Computed values

At the ωB97M-V//PBE0-D3(BJ) level, the gas-phase reaction SiH3(SiCl3) → SiH2 + SiHCl3 shows a reaction enthalpy at 298 K of 220.5 kJ/mol, a Gibbs energy of reaction at 298 K and 1 bar of 176 kJ/mol, a Gibbs energy of reaction at 500 K and 1 bar of 145 kJ/mol and a Gibbs energy of reaction at 700 K and 1 bar of 115 kJ/mol.